At the PBEsol level, the band of the symmetric Si-H stretch of SiH2 bonded to two Si (one mode per cell) at the reacting site after the step SiH2(g) → SiH2* (at the two atoms of one dimer (bare Si and bare Si)) on pristine Si(001)(2×1) (cell area 2.4 nm²) (remark: not checked against measurements; the product may have lower forms; rough, from few k-points) shows an infrared intensity (per cell, summed over both in-plane directions) of 0.2 km/mol.
According to rev-vdW-DF2 on r2SCAN+rVV10 geometries, the reaction Si-H + CH3OH → Si-OCH3 + H2 of one molecule with one Si-H bond in hydrogenated amorphous silicon carbon nitride (SiCN:H) with 39 at.% H (model composition Si₃₆N₂₂C₂₈H₅₄) (arithmetic mean across 3 typical bonds) (remark: the same calculation in r2SCAN+rVV10 missed its lab check on reaction energies; the glass is a bond-switching model) has a reaction energy (from the free gas and the empty glass, with the by-product removed to the gas, negative if favourable) of -0.97 eV.
At the PBEsol level, vacancy-assisted diffusion of substitutional Al on Ni sites in fcc Ni (path: the lowest for long-range travel) shows a migration barrier of 1.24 eV.
According to r2SCAN, Hf at the [12̄10](101̄1) STGB in hcp Ru (tilt axis [12̄10], boundary plane (101̄1)) (areal solute density 1/0.66 nm⁻²) (remark: not checked against measurements) has a free-surface segregation energy from a substitutional site in bulk Ru (negative if bound) (solute left where the cleavage finds it) of -0.84 eV.
According to HSE06 on r2SCAN geometries, an In atom (with a share of the trapped electrons; neighbours O at 2.19, 2.24, 2.29 and 2.33 Å; H at 1.96 Å; nearest metal In at 2.93 Å; 1.81 Å from the defect) at an O vacancy holding one H (charge -1; as H on metal; the missing O was bonded to 2 In and 1 Zn; nearest metals In at 1.8 Å, In at 1.8 Å, Zn at 2.0 Å, Ga at 3.0 Å and Ga at 3.4 Å) in non-crystalline InGaZnO₄ formed by cooling at 3 kelvin per picosecond (remark: such values missed their lab check, which had only other elements; a learned potential made the glass; metals trap two of the electrons, and in HSE06 such forms are almost never as stable as charge +1) has a quadrupole coupling C_Q of ¹¹⁵In of 145 MHz and a field-gradient asymmetry η of 0.40.
At the HSE06 level, a pair made of a B-on-Si substitution and a vacant N site (B(Si)–Va(N)) in sinoite (Si₂N₂O) (-1 charge state, S = 1/2, symmetry close to C1) (remark: this charge is never the stable one) shows a net spin on all the B atoms of 0.28 electrons, a net spin on all the N atoms of 0.17 electrons, a net spin on all the O atoms of 0.09 electrons and a net spin on all the Si atoms of 0.47 electrons.
At the r2SCAN level, Ca-Ti co-doped wurtzite AlN with 12.5% Ca and 12.5% Ti on the cation sites (fully relaxed Al₃₆Ca₆Ti₆N₄₈ supercell, one special quasi-random structure) (remark: not checked against measurements) shows a lattice constant a of 3.224 Å and a lattice constant c of 5.059 Å.
According to rev-vdW-DF2, the reaction acac* + HI* → Hacac* + I* on Rh(111) (Hacac: acetylacetone (enol), acac: acetylacetonate) (remark: not checked against measurements) has a reaction energy (each species adsorbed separately) of -1.92 eV.
According to DD-r2SCAN, an Au-on-Hf substitution (Au(Hf)) in m-HfO₂ (spin state with total moment 1 μB for defect charge 0 and 0 μB for defect charge -1) (remark: one charge is never the lowest (negative U); such barriers missed their lab check, and real ones can be far lower) has a classical capture barrier from the configuration-coordinate curves (electron capture at charge 0) of 2.15 eV and a Marcus capture barrier (electron capture at charge 0) of 2.25 eV.
At the r2SCAN-D4//ωB97X-D3(BJ) level, gaseous Pd(CO)3 (name: tricarbonylpalladium) (remark: not checked against measurements) shows a vertical ionization energy of 9.33 eV, an adiabatic ionization energy of 8.60 eV, a vertical electron affinity of 0.98 eV, an adiabatic electron affinity of 1.22 eV and an anion vertical detachment energy of 1.24 eV.
According to HSE06 on r2SCAN geometries, an H atom (of a hydroxyl; nearest O at 0.982 and 1.85 Å; its O has Zn at 2.06 Å (which has 4 O), In at 2.23 Å (6 O), In at 2.28 Å (5 O)) at interstitial H (charge +1; as a hydroxyl; nearest metals In at 2.4 Å, Zn at 2.5 Å, In at 2.6 Å, Zn at 2.9 Å and In at 3.2 Å) in amorphous In-Zn mixed oxide with a molar In-to-Zn ratio of 5:1 (remark: such values missed their lab check, which had only other elements; a learned potential made the glass) has a quadrupole coupling C_Q of ²H of 0.249 MHz and a field-gradient asymmetry η of 0.06.
According to rev-vdW-DF2//r2SCAN+rVV10, the reaction O-H* + Ta(NMe2)5 → O-Ta(NMe2)4* + HNMe2 (Ta(NMe2)5 = pentakis(dimethylamido)tantalum) at a full inhibitor layer of acetic acid (bound by AcOH + OH* → C2H3O2* + H2O; 0.7 per nm²) on methylated amorphous SiO2 (a model of SiOCH), with 2.8 Si-CH3 and 1.4 OH per nm² (1.45 nm² cell) (remark: not checked against measurements; one patch of a glass that a learned potential made; the slab may have a lower form) has a transition-state energy (relative to the separated reactants) of 0.31 eV, an activation barrier (from the adsorbed state) of 0.88 eV, a shift of the transition-state energy by the inhibitor (inhibited less uninhibited surface, each at its best site) of 1.11 eV, a reaction energy (from the separated reactants to the adsorbed products) of -0.84 eV and a reaction energy (from the separated reactants to the separated products) of -0.68 eV.